First-principles data

We ran PET-OMat-S (machine-learned potential) on a (110)-oriented tetragonal Al3 Co1 Ir1 Rh1 surface in P4mm (t_film = 8.3 Å) and found that its surface energy is 1.90 J/m². When a (101)-oriented tetragonal Al2 Hf1 Ta2 surface in P4/mbm (t_film = 10.8 Å) is calculated with BLYP (remark: doubtful: it includes the strain energy of another functional's geometry), the surface energy is 1.79 J/m². When a (11-20)-oriented trigonal Co1 Cu2 Ni3 surface in P3m1 (t_film = 4.9 Å) is calculated with PET-OMat-S (machine-learned potential), the surface energy is 2.20 J/m². When the (10-10) surface of Sc3RuPt2 in P-3m1 (11.8 Å film) is calculated with r2SCAN+SOC (remark: doubtful: it includes the strain energy of another functional's geometry), the surface energy is 1.70 J/m². When a (11-20)-oriented rhombohedral Co1 Cu3 Ni1 surface in R3m (t_film = 3.7 Å) is calculated with AM05 (remark: doubtful: it includes the strain energy of another functional's geometry), the surface energy is 2.60 J/m². We ran LDA on a (010)-oriented monoclinic Ag1 As3 Ge2 surface in Cc (t_film = 18.3 Å) (remark: doubtful: it includes the strain energy of another functional's geometry) and found that its surface energy is 0.67 J/m². We ran HSE06 on a (11-20)-oriented hexagonal Hf1 Po1 surface in P6_3/mmc (t_film = 9.3 Å) (remark: doubtful: it includes the strain energy of another functional's geometry) and found that its surface energy is 0.70 J/m². We ran N12 on a (0001)-oriented hexagonal Ca3 N3 W1 surface in P6_3/m (t_film = 5.0 Å) (remark: doubtful: it includes the strain energy of another functional's geometry) and found that its surface energy is 0.62 J/m². We ran r2SCAN on a (11-20)-oriented rhombohedral Ca1 Pt1 Zn2 surface in R3m (t_film = 4.4 Å) and found that its surface energy is 0.96 J/m². When the (010) surface of Pb3Zn2S2Te3 in Cm (4.1 Å film) is calculated with r2SCAN, the surface energy is 0.21 J/m². We ran vdW-DF2 on a (11-20)-oriented trigonal Al2 H2 Sr1 surface in P-3m1 (t_film = 11.3 Å) (remark: doubtful: it includes the strain energy of another functional's geometry) and found that its surface energy is 1.00 J/m². We ran LDA on the (100) surface of Sr2Pd2Ag in P4/mbm (18.5 Å film) (remark: doubtful: it includes the strain energy of another functional's geometry) and found that its surface energy is 0.93 J/m². When a (001)-oriented tetragonal Co1 Pt2 surface in I4_1/amd (t_film = 22.9 Å) is calculated with r2SCAN+rVV10 (remark: doubtful: it includes the strain energy of another functional's geometry), the surface energy is 2.72 J/m². When the (010) surface of CrRu5 in Cm (8.0 Å film) is calculated with PET-OMat-S (machine-learned potential), the surface energy is 3.01 J/m². When a (110)-oriented tetragonal Ba2 Mg1 Sr1 surface in P4/mmm (t_film = 9.2 Å) is calculated with r2SCAN, the surface energy is 0.39 J/m². We ran TM on a (10-11)-oriented rhombohedral Al1 Co2 Fe2 surface in R-3m (t_film = 9.9 Å) (remark: doubtful: it includes the strain energy of another functional's geometry) and found that its surface energy is 3.31 J/m². We ran r2SCAN on a (110)-oriented tetragonal Al1 Mg3 Sc4 surface in P4/mmm (t_film = 12.3 Å) and found that its surface energy is 1.25 J/m². We ran LDA on the (10-10) surface of Pd6SnTe2 in P-62m (19.3 Å film) (remark: doubtful: it includes the strain energy of another functional's geometry) and found that its surface energy is 1.06 J/m². When a (10-10)-oriented trigonal Au1 Cu3 Sn4 surface in P-3m1 (t_film = 3.6 Å) is calculated with PBEsol, the surface energy is 0.74 J/m². We ran r2SCAN on the (11-20) surface of RbNdS2 in R-3m (4.1 Å film) and found that its surface energy is 0.54 J/m². We ran vdW-DF3-opt1 on the (10-10) surface of Pb3Sn3S2Se4 in P-3m1 (10.9 Å film) (remark: doubtful: it includes the strain energy of another functional's geometry) and found that its surface energy is 0.52 J/m². We ran PBEsol on a (010)-oriented monoclinic Al1 Co1 La1 surface in C2/m (t_film = 4.4 Å) and found that its surface energy is 1.32 J/m². We ran MS-B86bl on a (110)-oriented tetragonal C1 Hf1 N2 Zr2 surface in I4/mmm (t_film = 9.1 Å) (remark: doubtful: it includes the strain energy of another functional's geometry) and found that its surface energy is 1.42 J/m². When a (010)-oriented monoclinic C4 Hf3 W1 surface in C2/m (t_film = 8.0 Å) is calculated with HSE06 (remark: doubtful: it includes the strain energy of another functional's geometry), the surface energy is 3.36 J/m². When a (101)-oriented tetragonal Cu2 Sc2 Sn1 surface in P4/mbm (t_film = 7.8 Å) is calculated with HSE12s (remark: doubtful: it includes the strain energy of another functional's geometry), the surface energy is 1.40 J/m². When a (010)-oriented orthorhombic Pb2 S3 Sn1 surface in Pmmn (t_film = 6.2 Å) is calculated with r2SCAN, the surface energy is 0.47 J/m². When a (11-20)-oriented rhombohedral Ca1 Ga1 Pd1 Zn1 surface in R3m (t_film = 6.5 Å) is calculated with r2SCAN, the surface energy is 0.99 J/m². When the (100) surface of Cd2OSe in Cmc21 (9.3 Å film) is calculated with BEEF-vdW (remark: doubtful: it includes the strain energy of another functional's geometry), the surface energy is 0.53 J/m². We ran SevenNet-0 (machine-learned potential) on a (100)-oriented tetragonal Ag8 In1 surface in I4/mmm (t_film = 13.0 Å) and found that its surface energy is 0.86 J/m². We ran PET-OMat-S (machine-learned potential) on a (110)-oriented tetragonal Cu4 Rh3 surface in I4/mmm (t_film = 7.5 Å) and found that its surface energy is 1.94 J/m². When a (010)-oriented monoclinic Cd1 S2 Te3 Zn4 surface in Cm (t_film = 6.2 Å) is calculated with r2SCAN, the surface energy is 0.36 J/m². When a (100)-oriented monoclinic Ag2 Ba2 Se5 Th1 surface in C2/m (t_film = 12.7 Å) is calculated with vdW-DF2 (remark: doubtful: it includes the strain energy of another functional's geometry), the surface energy is 0.55 J/m².